Calculated properties

## CaScPt in #62
r2SCAN results
worst-axis resistivity scaling figure of merit ρ_0 × λ: 29.6 ×10⁻¹⁶ Ω m²

## WNiIr2 in #139
r2SCAN results
color coordinate L*: 79
CIELAB a*: 2
b*: -3
CIELAB chroma: 4

## CsRb2ScI6 in #146
r2SCAN+rVV10 results
occupied I 5p band centre relative to the VBM: -0.93 eV

## Co6IrPt in #187
r2SCAN results
shear modulus G: 90.9 GPa
modulus of elasticity: 242 GPa
Poisson's coefficient ν: 0.33
mass density: 13 g/cm^3
bulk modulus under hydrostatic loading: 240 GPa
universal anisotropy: 0.27

## RhZn13 in C2/m
r2SCAN results
C44: 51.8 GPa
C55: 44.9 GPa
C66: 67.2 GPa
C15: -0.2 GPa
C25: -2.2 GPa
C35: 16.0 GPa

## HfFeIr in #74
r2SCAN results
absorptive part ε_2 of the interband dielectric function averaged from 800 to 2500 nm: 33

## ScCo4Pd in #216
r2SCAN results
relative change in magnetic moment per unit volumetric strain, (dM/M)/(dV/V): 0.54
bulk modulus under hydrostatic loading: 170 GPa

## Sr3Ni4Ir2As6 in Immm
r2SCAN results
mean Bader atomic volume of strontium: 18.8 Å^3
mean Bader atomic volume of nickel: 13.3 Å^3
mean Bader atomic volume of iridium: 21.8 Å^3
mean Bader atomic volume of arsenic: 22.2 Å^3